DFT results

H-terminated AlN(0001) apart from the reaction site, reaction AlCH3(g) + NH2* → NH(AlH(CH3))* (insertion in a surface bond) at a surface Al atom, H on three top atoms in four, a neighbouring Al bears H, 1.00 nm² cell by RPBE//r2SCAN+rVV10 (remark: not checked against measurements; the surface rearranged as it relaxed) -> energy change on going from the separated reactants to the product -2.74 eV
reaction of adsorbed NH3 with adsorbed Cl to form adsorbed NH2 and adsorbed HCl on the Al-terminated (10-11) facet of Ni2Al3 by rev-vdW-DF2 (remark: not checked against measurements) -> ΔEr (each adsorbed species calculated separately) 1.28 eV
dissociation of adsorbed CH3CH2OH into adsorbed CH2CH2OH and H on C2H5-precovered Ru(0001) (4.9 C2H5 per nm²), 1.02 nm² cell by optB88-vdW//rev-vdW-DF2 (remark: not checked against measurements; the layer has a lower arrangement that the search missed; the search may have missed a lower arrangement of the layer) -> ΔEr (each adsorbed species calculated separately) 0.20 eV
reaction CH3CNCH2* → CH3C* + CH2N* on Al/Cu-terminated θ-CuAl2(101) by rev-vdW-DF2 (remark: not checked against measurements) -> ΔEr (each adsorbed species calculated separately) 0.29 eV
reaction NH3* + I* → NH2* + HI* on the Si/Ti-terminated Ti5Si3(0001) surface by RPBE//rev-vdW-DF2 (remark: not checked against measurements; the program warned about an electronic state) -> ΔEr (each adsorbed species calculated separately) 2.00 eV
reaction HCOOH* → HCO* + OH* on Ir(111) precovered with 2.5 Me-amd per nm², 1.61 nm² cell, Me-amd: N,N'-dimethylacetamidinate by r2SCAN+rVV10//rev-vdW-DF2 (remark: not checked against measurements) -> ΔEr (each adsorbed species calculated separately) 0.01 eV
the reaction Al(Me-amd)I2* → AlI2* + Me-amd* on Al-terminated NiAl(100), Me-amd: N,N'-dimethylacetamidinate by optB88-vdW//rev-vdW-DF2 (remark: this method puts whole depositions too far uphill; a bond is so stretched that an adsorbate may be little more than its pieces; an adsorbate has partly split) -> ΔEr (each adsorbed species calculated separately) 0.13 eV
α-cristobalite SiO2(101) with 4.9 single silanols per nm², reaction O-AlMe(OiPr)* + OH → O-AlMe(OCMe2)* + H2O (hydrogen abstraction by a radical; following O-H* + AlMe2(OiPr) → O-AlMe(OiPr)* + CH4; the grafted Al is bonded to one O and one OH of the surface), 1.63 nm² cell by r2SCAN+rVV10 (remark: not checked against measurements) -> energy of reaction ΔEr (reactants and products both separated) -1.15 eV, ΔE_rxn from separated reactants to products still adsorbed on the surface -1.83 eV, ΔE_des (gaseous product) 0.67 eV
H transfer from adsorbed CH3CHCH to the Ni/Si-terminated NiSi(010) surface (unit cell with b < a < c) to give CH2CHCH* and H* by optB88-vdW//rev-vdW-DF2 (remark: not checked against measurements) -> ΔEr (each adsorbed species calculated separately) -0.14 eV
amorphous SiBCN with 8% H (modelled as Si28B24N54C8H10), reaction B-C + CH3OH → B-OCH3 + H-C of one molecule with one B-C bond, at one 1.6 Å bond picked as typical, with the attacked B bonded to 2 N and 1 C, and the leaving C to 2 B and 2 Si at angles of 92°, 118° and 121° to the bond by PBE0-D3(BJ) on r2SCAN+rVV10 geometries (remark: the same calculation in r2SCAN+rVV10 missed its lab check on reaction energies; the glass is a bond-switching model; this glass's gap and easiest reactions may be those of defects) -> ΔrE relative to the infinitely separated molecule and glass, negative if exoergic 1.21 eV
Ge(111) capped by a monolayer of H, one on each topmost Ge, etch step (*Ge)2GeBr2 + Br(g) → (*Ge)GeBr3 + *Ge• (Br• breaking the Ge-Ge back bond; once the site has reacted with 1 HBr), 1.25 nm² cell by rev-vdW-DF2//r2SCAN+rVV10 (remark: not checked against measurements; its electronic state is in doubt; without the halogen atom's spin-orbit coupling) -> energy change from the separated reactants to the product -1.56 eV
SiF3CH3(ads) → SiF2CH3(ads) + F(ads) on the Pt(111) surface by r2SCAN+rVV10//rev-vdW-DF2 (remark: not checked against measurements) -> ΔEr (each adsorbed species calculated separately) 1.00 eV
a-BN with sp² hybridization, reaction B-N + HBr → B-Br + H-N of one molecule with one B-N bond, at one 1.44 Å bond picked for a low transition state, with the attacked B bonded to 3 N, and the leaving N to 3 B at angles of 106° and 112° to the bond by rev-vdW-DF2 on r2SCAN+rVV10 geometries (remark: the same calculation in r2SCAN+rVV10 missed its lab check on reaction energies; the glass is a bond-switching model; the molecule falls apart with no barrier; the attacked bond doesn't fully break) -> ΔrE relative to the infinitely separated molecule and glass, negative if exoergic -1.19 eV
the reaction N2H4* → 2 NH2* on Rh(211) precovered with 1.7 acac per nm², 1.78 nm² cell, acac: acetylacetonate by r2SCAN+rVV10//rev-vdW-DF2 (remark: not checked against measurements; the slab's lower magnetic state isn't used) -> ΔEr (each adsorbed species calculated separately) -2.01 eV
reaction Al(N(CH3)2)2(CH3)* → Al(N(CH3)2)2* + CH3* on Al-terminated D023-ZrAl3(110) by r2SCAN+rVV10//rev-vdW-DF2 (remark: this method puts whole depositions too far uphill) -> ΔEr (each adsorbed species calculated separately) 0.35 eV
porous organosilicate glass (SiCOH) with a CH3:Si ratio of 2:3 (Si27C18O45H54 model), reaction Si-CH3 + H2S → Si-SH + CH4 of one molecule with one Si-CH3 bond, at one 1.84 Å bond picked for a low transition state, with the attacked Si bonded to 3 O and 1 C, and the leaving C to 3 H and 1 Si at angles of 111°, 111° and 111° to the bond by r2SCAN on r2SCAN+rVV10 geometries (remark: the same calculation in r2SCAN+rVV10 missed its lab check on reaction energies; the glass is a bond-switching model) -> E_products − E_reactants (free molecule and empty glass as reactants, byproduct removed to the gas phase) -0.66 eV
*CHCH2NH2 → *CCH2NH2 + *H on the Co/Si-terminated CoSi2(110) facet by RPBE//rev-vdW-DF2 (remark: not checked against measurements) -> ΔEr (each adsorbed species calculated separately) 0.73 eV
*N(CH3)2 → *CH3NCH2 + *H on the Al/Ru-terminated RuAl(110) facet by rev-vdW-DF2 (remark: not checked against measurements) -> ΔEr (each adsorbed species calculated separately) -0.70 eV
otherwise H-terminated Ge(110), reaction F* + H* → HF(g) (recombinative desorption) at two top atoms that face each other across a trough (Ge-F and Sn-H), 1.36 nm² cell by HSE06-D3(BJ)//r2SCAN+rVV10 with a ωB97M-V cluster correction (remark: not checked against measurements) -> energy of reaction to the separated products 2.16 eV, ΔE(ads. products), pre-desorption reaction energy 1.31 eV, energy required to desorb the gaseous product 0.85 eV
SiBr2CH3* dissociation into CH3* + SiBr2* on the silicon-terminated (210) surface of HfSi (b < c < a setting) by RPBE//rev-vdW-DF2 (remark: not checked against measurements) -> ΔEr (each adsorbed species calculated separately) 1.05 eV
surface reaction SiH2Cl2* → SiHCl2* + H* on CsCl-type RuSi (110), Ru/Si-terminated, carrying 14.4 Si per nm² beforehand, 0.97 nm² cell by RPBE//rev-vdW-DF2 (remark: not checked against measurements; the surface itself rearranges) -> ΔEr (each adsorbed species calculated separately) -0.39 eV
Cu(111) surface, no adsorbates or surface termination groups, reaction Cl* + H* → HCl (ligand's removal by adsorbed hydrogen; following HCl → Cl* + H*), 0.88 nm² cell by r2SCAN+rVV10 (remark: not checked against measurements) -> energy of reaction to the separated products 1.67 eV, ΔE(ads. products), pre-desorption reaction energy 1.43 eV, energy required to desorb the gaseous product 0.24 eV
(0001)-oriented α-Al2O3 with a hydroxylated surface, 15.3 bridge-bonded OH per nm², reaction O-H* + (O)2ZrCl2* → (O)3ZrCl* + HCl (later ligand exchange; following O-H* + ZrCl4 → O-ZrCl3* + HCl and then O-H* + O-ZrCl3* → (O)2ZrCl2* + HCl; the grafted Zr is bonded to two O and one OH of the surface), 1.37 nm² cell by RPBE//r2SCAN+rVV10 (remark: not checked against measurements; other bonds change too) -> energy of reaction to the separated products 0.93 eV
the reaction Mo(N(CH3)2)4* → Mo(N(CH3)2)3* + N(CH3)2* on Mo(321) precovered with 7.2 C per nm², 1.67 nm² cell by optB88-vdW//rev-vdW-DF2 (remark: this method puts whole depositions too far uphill; the surface itself rearranges; an adsorbed state may be short-lived) -> ΔEr (each adsorbed species calculated separately) -2.76 eV
reaction CN* → C* + N* on Al/Co-terminated CoAl(110) precovered with 6.6 Al(CH3) per nm², 0.91 nm² cell by rev-vdW-DF2 (remark: not checked against measurements; the program warned about an electronic state) -> ΔEr (each adsorbed species calculated separately) 0.64 eV
a-Si:H with 10 at.% H (H12Si108 model), reaction Si-H + HCl → Si-Cl + H2 of one molecule with one Si-H bond, at one 1.5 Å bond picked as typical, with the attacked Si bonded to H at 1.50, Si at 2.38, Si at 2.39 and Si at 2.41 Å, and the leaving H to 1 Si by rev-vdW-DF2 on r2SCAN+rVV10 geometries (remark: the same calculation in r2SCAN+rVV10 missed its lab check on reaction energies; a learned potential made the glass; some cells of the glass have a lower form) -> E_products − E_reactants (free molecule and empty glass as reactants, byproduct removed to the gas phase) -0.34 eV
reaction of adsorbed Al(CH3)3 with adsorbed NiCl2 to form adsorbed Al(CH3)3Cl and NiCl on Ni(111) by optB88-vdW//rev-vdW-DF2 (remark: this method puts whole depositions too far uphill; a bond is so stretched that an adsorbate may be little more than its pieces) -> ΔEr (each adsorbed species calculated separately) 0.27 eV
amorphous Si3N4 with 4.3 F and 4.3 NH per nm², etch step (*N)2(*NH)SiF + HF(g) + H2O(g) → (*N)(*NH)SiF2 + *NH + H2O(g) (HF breaking the Si-N back bond (to *N), with H2O as the proton's relay), at the Si that starts bonded to F at 1.59, N at 1.69, N at 1.80 and N at 1.84 Å, whose 1.80 Å bond breaks, 1.16 nm² cell by r2SCAN+rVV10 (remark: not checked against measurements; its edge-sharing tetrahedra may be unusually reactive; one patch of a glass that a learned potential made; one site of one small amorphous model; the surface is metastable, as it has a lower form) -> E(adsorbed products) − E(separated reactants) -0.92 eV
splitting of SiH3SiHSiH3* into SiH3SiH* and SiH3* on the Mo5Si3(110) surface with silicon as the outermost layer by optB88-vdW//rev-vdW-DF2 (remark: not checked against measurements) -> ΔEr (each adsorbed species calculated separately) -0.97 eV
Hf2Si2O5N2 in the amorphous state, reaction Hf-O + NH3 → Hf-NH2 + H-O of one molecule with one Hf-O bond, at one 1.96 Å bond picked for a low product, with the attacked Hf bonded to 6 O, and the leaving O to 2 Hf at an angle of 147° to the bond by r2SCAN on r2SCAN+rVV10 geometries (remark: the same calculation in r2SCAN+rVV10 missed its lab check on reaction energies; a learned potential made the glass; other bonds change too; the search is unsure in glasses with a metal; the attacked bond doesn't fully break) -> ΔrE relative to the infinitely separated molecule and glass, negative if exoergic -1.25 eV
PF2O(ads) → PFO(ads) + F(ads) on the Co(0001) surface by optB88-vdW//rev-vdW-DF2 (remark: not checked against measurements) -> ΔEr (each adsorbed species calculated separately) 0.29 eV
the reaction CH3C(CH2)NC(CH2)NC(CH2)CH3* → CH3C(CH)NC(CH2)NC(CH2)CH3* + H* on Al/Cu-terminated η2-CuAl(001) (axes b < c < a) by RPBE//rev-vdW-DF2 (remark: not checked against measurements) -> ΔEr (each adsorbed species calculated separately) 0.08 eV